{"compound": "h-BN", "space_group": "P63/mmc", "system": "C on B's site next to a vacancy of N, at the measured lattice, charge -1, spin 1/2, about C1 symmetry, nucleus: B with 2 N at 1.41 to 1.45 Å and 1 C at 1.55 Å, 1.55 Å from the atom with the most spin", "method": "PBEsol on HSE06 geometries", "remark": "this charge is never the stable one", "isotropic ¹¹B hyperfine coupling a [MHz]": -13.2, "axial ¹¹B hyperfine coupling b (A∥ = a + 2b) [MHz]": 3.54, "quadrupole coupling eQVzz/h of ¹¹B [MHz]": 3.69, "net spin on the atom (in its Voronoi cell) [electrons]": 0.071}